Computed values

r2SCAN+rVV10 predicts that an uncharged 180° domain wall in an SnS-type monolayer of SnSe (at +4% strain along the armchair axis with the other axis held, started on a row with an upper metal, two walls per 6 cells) (remark: not checked against measurements; the wall may be at a saddle, and functionals differ widely) has a wall energy (negative if stripes are preferred) of 74.46 meV/Å and a peak polar displacement between the walls as a share of the uniform layer's of 0.99. LDA predicts that an uncharged 180° domain wall in an NbOI2-type monolayer of NbOI2 (at +2% strain along the metal-oxygen chain axis with the other axis held, started within a pair of chains, two walls per 4 cells) (remark: not checked against measurements; the wall may be at a saddle, and functionals differ widely) has a wall energy (negative if stripes are preferred) of 0.45 meV/Å, a wall width (from the steepest gradient between rows) of 3.2 Å and a peak polar displacement between the walls as a share of the uniform layer's of 0.99.